compound; symmetry; method; E_f [eV/atom]
La7Y2BiP6S2; R-3; r2SCAN meta-GGA; -1.91
tetragonal Cu₃O₄Si; I4̄2m, no. 121; r2SCAN+U; -1.48